Simulation summary

r2SCAN with HSE06's shift predicts that amorphous Si91H9 at 2.249 g/cm³ (remark: a learned potential made the glass; this method failed a lab check: refractive index) has a refractive index at 633 nm of 4.126.
r2SCAN meta-GGA predicts that amorphous Mo63Ir26Zr11 (remark: a learned potential made the glass) has a mass density (ρ) of 12.24 g/cm³, a ⟨CN⟩ of 12.6, an average bond length of 2.877 Å and a formation energy relative to the pure elements of -0.0294 eV/atom.
r2SCAN meta-GGA predicts that Al₂O₃–SiO₂ glass (80.2 mol% Al₂O₃, 19.8 mol% SiO₂) (remark: a learned potential made the glass) has a static dielectric constant of 7.27.
r2SCAN meta-GGA gives Ta₂O₅–HfO₂–TiO₂ glass (42.9 mol% Ta₂O₅, 31.4 mol% HfO₂, 25.7 mol% TiO₂) (remark: a learned potential made the glass) a static dielectric constant of 19.2.
r2SCAN with HSE06's shift predicts that La₂O₃–HfO₂–Ta₂O₅ glass (31.9 mol% La₂O₃, 61.1 mol% HfO₂, 6.9 mol% Ta₂O₅) (remark: a learned potential made the glass) has a theoretical Tauc-plot optical bandgap of 5.25 eV and a refractive index at 633 nm of 2.075.
r2SCAN meta-GGA gives Ge₃₉As₂₂Te₃₉ glass (at.%) (remark: a learned potential made the glass) a static dielectric constant of 26.0.
r2SCAN+rVV10 gives In₂O₃–ZnO–SnO₂–Al₂O₃ glass (20.3 mol% In₂O₃, 35.3 mol% ZnO, 34 mol% SnO₂, 10.5 mol% Al₂O₃) (remark: a learned potential made the glass) a mass density (ρ) of 6.021 g/cm³, a Young modulus of 114 GPa, a mean number of nearest neighbours around a cation of 5.19, an average bond length of 2.045 Å and a formation energy relative to the pure elements of -1.95 eV/atom.
r2SCAN with HSE06's shift predicts that amorphous In47Zn31Sn22 oxide (remark: a learned potential made the glass) has a refractive index at 633 nm of 2.126.
r2SCAN with HSE06's shift predicts that TiO₂–ZrO₂–MgO glass (60 mol% TiO₂, 28 mol% ZrO₂, 12 mol% MgO) (remark: a learned potential made the glass) has a theoretical Tauc-plot optical bandgap of 4.19 eV and a refractive index at 633 nm of 2.290.
r2SCAN meta-GGA gives HfO₂–Al₂O₃–BaO glass (58.8 mol% HfO₂, 17.6 mol% Al₂O₃, 23.5 mol% BaO) (remark: a learned potential made the glass) a static dielectric constant of 14.7.
r2SCAN+rVV10 gives Sb₄₄P₅Te₂₄Se₂₇ glass (at.%) (remark: a learned potential made the glass) a mass density (ρ) of 5.500 g/cm³, a Young modulus of 21.5 GPa, a ⟨CN⟩ of 2.71, an average bond length of 2.754 Å and a formation energy relative to the pure elements of -0.0528 eV/atom.
r2SCAN meta-GGA gives amorphous Hf43Al33Ti24 oxide (remark: a learned potential made the glass) a static dielectric constant of 17.8.